Calculated properties

Task: estimate the r2SCAN+U result for Rb3CuHg2F9 in C2/m.
Answer: mean Bader charge (Rb) 0.91 e, mean Bader charge (Cu) 1.44 e, mean Bader charge (Hg) 1.31 e and mean Bader charge (F) -0.76 e

Q: What does r2SCAN+rVV10 give for Ba2CaIn2As4 in C2/m?
A: The mean Bader charge (Ba) is 1.35 e, the mean Bader charge (Ca) is 1.43 e, the mean Bader charge (In) is 0.65 e and the mean Bader charge (As) is -1.36 e.

Q: What does r2SCAN+U+rVV10 give for MgMn3Br8 in R-3m?
A: The mean Bader charge (Mg) is 1.71 e, the mean Bader charge (Mn) is 1.35 e and the mean Bader charge (Br) is -0.72 e.

Task: estimate the r2SCAN+rVV10 result for Ag3VS4 in P-43m.
Answer: mean Bader charge (Ag) 0.44 e, mean Bader charge (V) 1.55 e and mean Bader charge (S) -0.71 e

Task: estimate the r2SCAN+U result for CsTlPuCl6 in Cc.
Answer: mean Bader charge (Cs) 0.89 e, mean Bader charge (Tl) 0.81 e, mean Bader charge (Pu) 2.27 e and mean Bader charge (Cl) -0.66 e

Q: What does DFT (r2SCAN) give for ZrFe4Al in F-43m?
A: The mean Bader charge (Zr) is 1.41 e, the mean Bader charge (Fe) is -0.55 e and the mean Bader charge (Al) is 0.80 e.

Task: estimate the DFT (r2SCAN) result for BaCu(SeO3)2 in C2/c.
Answer: mean Bader charge (Ba) 1.70 e, mean Bader charge (Cu) 1.18 e, mean Bader charge (Se) 2.03 e and mean Bader charge (O) -1.16 e

Task: estimate the r2SCAN+rVV10 result for Sb2Te3 in Fdd2.
Answer: mean Bader charge (Sb) 0.56 e and mean Bader charge (Te) -0.37 e

Q: What does DFT (r2SCAN) give for Zr4NiPt in I422?
A: The mean Bader charge (Zr) is 0.85 e, the mean Bader charge (Ni) is -1.23 e and the mean Bader charge (Pt) is -2.16 e.

Task: estimate the DFT (r2SCAN) result for Fr3YbF6 in R-3m.
Answer: mean Bader charge (Fr) 0.93 e, mean Bader charge (Yb) 2.29 e and mean Bader charge (F) -0.85 e

Q: What does r2SCAN+rVV10 give for RbNaCeBr6 in P-31c?
A: The mean Bader charge (Rb) is 0.86 e, the mean Bader charge (Na) is 0.88 e, the mean Bader charge (Ce) is 2.07 e and the mean Bader charge (Br) is -0.63 e.

Q: What does DFT (r2SCAN) give for Ca2MgPt3Ge4 in P-4m2?
A: The mean Bader charge (Ca) is 1.44 e, the mean Bader charge (Mg) is 1.57 e, the mean Bader charge (Pt) is -1.33 e and the mean Bader charge (Ge) is -0.12 e.

Q: What does r2SCAN+U give for YVF6 in Fm-3m?
A: The mean Bader charge (Y) is 2.44 e, the mean Bader charge (V) is 2.18 e and the mean Bader charge (F) is -0.77 e.

Task: estimate the r2SCAN+U result for FeOF in Pmn2_1.
Answer: mean Bader charge (Fe) 1.99 e, mean Bader charge (O) -1.19 e and mean Bader charge (F) -0.79 e

Q: What does DFT (r2SCAN) give for LaMg2Pd2Ga2 in R-3m?
A: The mean Bader charge (La) is 1.51 e, the mean Bader charge (Mg) is 1.52 e, the mean Bader charge (Pd) is -1.84 e and the mean Bader charge (Ga) is -0.43 e.

Q: What does DFT (r2SCAN) give for Y3Ir8Zn in R3m?
A: The mean Bader charge (Y) is 1.77 e, the mean Bader charge (Ir) is -0.73 e and the mean Bader charge (Zn) is 0.56 e.

Q: What does DFT (r2SCAN) give for In5Pb3 in P4/mmm?
A: The mean Bader charge (In) is 0.00 e and the mean Bader charge (Pb) is 0.00 e.

Q: What does DFT (r2SCAN) give for LaYCu4Sn4 in P4mm?
A: The mean Bader charge (La) is 1.50 e, the mean Bader charge (Y) is 1.71 e, the mean Bader charge (Cu) is -0.45 e and the mean Bader charge (Sn) is -0.35 e.

Q: What does DFT (r2SCAN) give for NaHoP2O7 in P2_1/c?
A: The mean Bader charge (Na) is 0.90 e, the mean Bader charge (Ho) is 2.34 e, the mean Bader charge (P) is 3.89 e and the mean Bader charge (O) is -1.57 e.

Task: estimate the r2SCAN+rVV10 result for Sr6Se5 in C2/m.
Answer: mean Bader charge (Sr) 1.43 e and mean Bader charge (Se) -1.54 e

Task: estimate the DFT (r2SCAN) result for HfAuAl in P-62m.
Answer: mean Bader charge (Hf) 1.72 e, mean Bader charge (Au) -3.25 e and mean Bader charge (Al) 1.53 e

Q: What does DFT (r2SCAN) give for NbRhPtZn in I-4m2?
A: The mean Bader charge (Nb) is 1.47 e, the mean Bader charge (Rh) is -0.63 e, the mean Bader charge (Pt) is -1.12 e and the mean Bader charge (Zn) is 0.28 e.

Task: estimate the r2SCAN+rVV10 result for Rb3TlO2 in Pmmn.
Answer: mean Bader charge (Rb) 0.78 e, mean Bader charge (Tl) 0.31 e and mean Bader charge (O) -1.32 e

Q: What does r2SCAN+U give for Li2YbVF8 in I-4?
A: The mean Bader charge (Li) is 0.92 e, the mean Bader charge (Yb) is 2.33 e, the mean Bader charge (V) is 2.17 e and the mean Bader charge (F) is -0.79 e.

Task: estimate the DFT (r2SCAN) result for Hf3CoBi in P2_1/m.
Answer: mean Bader charge (Hf) 1.05 e, mean Bader charge (Co) -1.63 e and mean Bader charge (Bi) -1.53 e

Task: estimate the r2SCAN+rVV10 result for BaGeP in Pmma.
Answer: mean Bader charge (Ba) 1.35 e, mean Bader charge (Ge) -0.18 e and mean Bader charge (P) -1.17 e

Q: What does DFT (r2SCAN) give for Pa2FePt3Si4 in P-4m2?
A: The mean Bader charge (Pa) is 1.82 e, the mean Bader charge (Fe) is -0.18 e, the mean Bader charge (Pt) is -2.20 e and the mean Bader charge (Si) is 0.78 e.

Task: estimate the r2SCAN+rVV10 result for Sb4As2Se3 in C2/m.
Answer: mean Bader charge (Sb) 0.73 e, mean Bader charge (As) -0.44 e and mean Bader charge (Se) -0.68 e

Q: What does DFT (r2SCAN) give for Hf2IrPt5 in Pbam?
A: The mean Bader charge (Hf) is 1.98 e, the mean Bader charge (Ir) is -0.62 e and the mean Bader charge (Pt) is -0.67 e.

Q: What does r2SCAN+U give for Ca2Cu3O5 in Immm?
A: The mean Bader charge (Ca) is 1.58 e, the mean Bader charge (Cu) is 1.09 e and the mean Bader charge (O) is -1.29 e.

Q: What does DFT (r2SCAN) give for Zr5Ge4 in P63/mcm?
A: The mean Bader charge (Zr) is 1.24 e and the mean Bader charge (Ge) is -1.56 e.

Task: estimate the DFT (r2SCAN) result for LaMg2PtGe in I4mm.
Answer: mean Bader charge (La) 1.59 e, mean Bader charge (Mg) 1.50 e, mean Bader charge (Pt) -2.61 e and mean Bader charge (Ge) -1.98 e